First-principles data

With PET-OMat-S (machine-learned potential), we obtain for HfW3C2N2 [Pmm2] a lowest ω_opt(Γ) (< 0 if imaginary) of -129.7 cm^-1.